gaseous Te(tBu)Cl⁺, doublet, cation of: (tert-butyl)chlorotellurium by ωB97X-D3(BJ) => tellurium–carbon distance (centre to ligand) 2.154 angstrom, internuclear separation R(Te–Cl) 2.247 angstrom, C–Te–Cl interatomic angle 100 degrees